First-principles data

| Formula | Space group | System | Functional | Volume [Å³/atom] |
|---|---|---|---|---|
| rhombohedral ordered In0.6Ga0.4P0.4As0.6 | R3m, #160 | +0.5% (0001) biaxial strain | PBEsol | 25.0 |
| Zn2SnGeN4 | Pc | -2% uniaxial strain along [100] | PET-OMat-S (machine-learned potential) | 12.7 |
| orthorhombic CSi15 | Amm2, #38 | - | SevenNet-0 (machine-learned potential) | 18.9 |
| orthorhombic B3O6Y | Ibam, #72 | +1.2% (100) biaxial strain | r²SCAN+SOC | 9.9 |